* N on Te's site in free-standing monolayer 2H-WTe2: hybrid DFT (HSE06) (remark: such sites, shapes and spins missed their lab check) overall spin moment when the charge is +1 0.0 μ_B, shortest N–W bond length, charge state +1 1.98 Å, N Bader charge, charge state +1 -1.33 e, overall spin moment when the charge is 0 1 μ_B, shortest N–W bond length, charge state 0 1.99 Å, N Bader charge, charge state 0 -1.33 e